Computed values

m-HfO2, C replacing O complexed with F replacing O, charge +2, spin 1/2, on the O site with 3 Hf at a mean 2.08 Å and the O site with 3 Hf at a mean 2.08 Å, about C1 symmetry, nucleus: Hf with 7 O at 2.03 to 2.23 Å, 3.14 Å from the atom with the most spin; HSE06 (remark: the isotropic part lacks core polarization); principal ¹⁷⁷Hf hyperfine value (smallest in size) 25.8 MHz; principal ¹⁷⁷Hf hyperfine value (middle in size) 26.4 MHz; principal ¹⁷⁷Hf hyperfine value (largest in size) 32.0 MHz